First-principles data

We ran vdW-DF2 on Hf(NEtMe)4 adsorbed on bare Ti(0001) (coverage 0.64 per nm², intact) (remark: at best metastable, as a reacted form is lower in r2SCAN+rVV10) and found that its d_min(Hf_ads-Ti_surf) is 3.04 Å.